1. TaVO<sub>4</sub> [I4<sub>1</sub>md]: r2SCAN bulk modulus 233 GPa
2. rock-salt GeSe: r2SCAN+rVV10 net moment 0.00 μB/atom
3. Y<sub>3</sub>GaTe<sub>2</sub> [C2/m], temperature: 300, grain: 20, mass of: Y, mass: 18.0: Boltzmann equation in r2SCAN, with Y's mass set to 18 (remark: without scattering by electrons; metallic, and in good metals electrons carry most of the heat; the lattice part leaves out scattering by electrons, so may be too high) lattice thermal conductivity along b at 300 K by the Boltzmann equation in r2SCAN, with one element's mass changed 10.17 W/(m K), lattice thermal conductivity along c at 300 K by the Boltzmann equation in r2SCAN, with one element's mass changed 11.42 W/(m K), mean lattice thermal conductivity in grains of 20 nm at 300 K by the Boltzmann equation in r2SCAN, with one element's mass changed 2.84 W/(m K)
4. K<sub>2</sub>SrCdSb<sub>2</sub> [Pmc2<sub>1</sub>]: HSE06 lattice thermal conductivity in its best direction at 300 K by the Boltzmann equation in HSE06 1.09 W/(m K)
5. KAlSb<sub>4</sub> [Pnma], (101) facet: r2SCAN+rVV10 (remark: perhaps lowered by a distortion) surface energy 0.56 J/m2
6. CdZn3S4 [P-43m]: Boltzmann equation in r2SCAN+rVV10 share of the lattice thermal conductivity that is tunnelling between modes at 300 K by the Boltzmann equation in r2SCAN 1.10 %, ratio of the best direction's lattice thermal conductivity to the worst's at 300 K by the Boltzmann equation in r2SCAN 1.00, lattice thermal conductivity in its worst direction at 300 K by the Boltzmann equation in r2SCAN 14.66 W/(m K), mean width of the phonons, as a share of their frequency, at 300 K by the Boltzmann equation in r2SCAN 1.31 %, mean lattice thermal conductivity at 300 K by the Boltzmann equation in r2SCAN 14.66 W/(m K)
7. dolomite-type BaTi(BO<sub>3</sub>)<sub>2</sub>: r2SCANh, of the electrons alone, at long wavelengths birefringence 0.201, refractive index 1.902
8. ordered Ta<sub>2</sub>Se<sub>0.5</sub>S<sub>0.5</sub> [P4mm]: r2SCAN+rVV10 volume 17.9 Å³/atom
9. Bi3ScSe6 [P21/m]: HSE06 calculated least direct gap 1.38 eV
10. Sc5As2 [C2/c]: r2SCAN calculated band gap 0.00 eV
11. MnIrSi [Pnma], (001) facet: r2SCAN surface energy 2.04 J/m2
12. τ-MnAl [P4/mmm]: Meep, on r2SCAN wire-grid extinction ratio at 248 nm 31.7 dB, wire-grid transmittance at 248 nm 45 %